DFT results

gas-phase dissociative ionization e⁻ + InMe2Ph → InMePh⁺ + CH3 + 2 e⁻ / r²SCAN-D4//ωB97X-D3(BJ) (remark: not checked against measurements) / thermochemical onset at 0 K: 8.27 eV
Br in place of one Si atom in the top plane of the Si-terminated MnP-type RhSi(011) surface, crystal axes b, a, c in order of increasing length / rev-vdW-DF2 / perpendicular height of bromine measured from the outermost atoms of the clean surface: 0.73 Å / off-centre displacement of the bromine atom: 0.73 Å / distance between Br and the closest Rh atom: 2.66 Å / distance between Br and the closest Si atom: 3.03 Å / Bader charge of the bromine atom: -0.28 e / maximum relaxation distance of any host atom: 0.08 Å
InGaZnO4 (amorphous), O atom (neighbours Ga at 1.80 Å (which has 4 O), Zn at 1.93 Å (4 O), In at 2.15 Å (4 O); 3.04 Å from the defect) at an O vacancy (charge +1; the missing O was bonded to 2 In, 1 Ga and 1 Zn; nearest metals In at 2.0 Å, Zn at 2.2 Å, Ga at 2.3 Å, In at 2.8 Å and Zn at 3.2 Å) / HSE06 on r²SCAN geometries (remark: not checked against measurements; a learned potential made the glass; it may ionize in a larger cell; this form is never the stable one in HSE06) / oxygen-17 isotropic hyperfine coupling (HFC): -77.9 MHz / smallest-magnitude principal component of the oxygen-17 hyperfine interaction: -67.5 MHz / principal value of A(¹⁷O) with the second-largest magnitude: -67.6 MHz / principal value of A(¹⁷O) with the largest magnitude: -98.5 MHz
an adlayer of atomic F on Co/Si-terminated CoSi2(110), 1.21 nm² cell / rev-vdW-DF2 (remark: not checked against measurements) / average formation energy per adsorbate at a coverage of 0.8 nm⁻², relative to gas-phase F2: -3.89 eV / average formation energy per adsorbate at a coverage of 2.5 nm⁻², relative to gas-phase F2: -3.92 eV